Computed values

Task: estimate the PBEsol result for Sc2BiSbO8 (Immm).
Answer: compression modulus 171 GPa

Task: estimate the PBEsol result for W4C3 (R-3m).
Answer: compression modulus 365 GPa